Simulation summary

r²SCAN molecular dynamics predicts that the recoil ejection of WF2 from the surface of initially clean W(110) with 7.1 F atoms added per nm² (recoil of 12.25 eV along the outward normal given to the entire WF2 group with the ligands it shares with neighbours, 10 W–W and 3 F–W surface bonds, W 1.55 Å beneath the top atom, cell area 0.85 nm², 0 K, one trajectory) has a net rise of the WF2 over the first 16.32 fs of 0.520 Å, a net rise of the WF2 over the first 33.66 fs of 1.01 Å, a net rise of the WF2 over the first 54.76 fs of 1.52 Å, a net rise of the WF2 over the first 79.75 fs of 2.05 Å, a net rise of the WF2 over the first 108.87 fs of 2.54 Å and a net rise of the WF2 over the first 141.99 fs of 3.00 Å.